{"compound": "H_fcc/Ru(0001) at θ_H = 1", "system": "surface Ru atom (bonded to H and 12 Ru; 2.1 Å below the adsorbate-free surface's top heavy atom; one of 3 alike) beside intact adsorbed SiH3(NEt2), at a coverage of 0.99/nm²", "method": "RPBE ΔSCF on r2SCAN+rVV10 geometries", "remark": "its lab check passed, but had no case like this", "Ru 3d5/2 core-level binding energy (CLBE, Fermi-level reference, aligned to one measured peak) [eV]": 280.05, "Ru 3d5/2 binding energy shift relative to the substrate peak [eV]": 0.05}